Sr5Ti4O13:Sn (Ruddlesden-Popper structure, 1 Sn in place of Ti per 2 f.u.), stress-free, space group C2, the ideal Ruddlesden-Popper cell's axes a ≤ b, single domain at 0 K and fixed strain; LDA (remark: the same calculation in r2SCAN+rVV10 missed its lab check; functionals disagree on whether it's polar; its symmetry isn't settled); smallest principal value of the zero-frequency dielectric tensor 42.8; median eigenvalue of the static permittivity tensor εs 167; ε_static (largest eigenvalue) 171